Simulation summary

Hf3Sn (space group I4/mmm) by DFT (r2SCAN) -> per-atom electron population of the occupied Hf(5d) states 3.1, occupied Hf 5d band centre relative to E_F -1.88 eV, per-atom electron population of the occupied Sn(5s) states 1.2, occupied Sn 5s band centre relative to E_F -8.53 eV, per-atom electron population of the occupied Sn(5p) states 3.0, occupied Sn 5p band centre relative to E_F -3.43 eV
RhAu5Zn8 (space group I-4) by DFT (r2SCAN) -> per-atom electron population of the occupied Rh(4d) states 8.9, occupied Rh 4d band centre relative to E_F -2.18 eV, per-atom electron population of the occupied Au(5d) states 9.8, occupied Au 5d band centre relative to E_F -5.14 eV, per-atom electron population of the occupied Zn(3d) states 10, occupied Zn 3d band centre relative to E_F -7.74 eV